Computed values

When ordered Sn₀.₅Si₁.₅GeC in Pm is calculated with SevenNet-0 (machine-learned potential), the volume is 16.6 Å3/atom.